Within HSE06+D3(BJ), SnBr2I2 (C2/c) (at 0.5 GPa) is found to have a calculated smallest direct gap of 3.016 eV.